Calculated properties

1. ordered PbZr0.5Ti0.5O3 (R3m, #160): MACE-MPA-0 (machine-learned potential) relative energy vs. the Pmm2 polymorph 5.31 meV atom⁻¹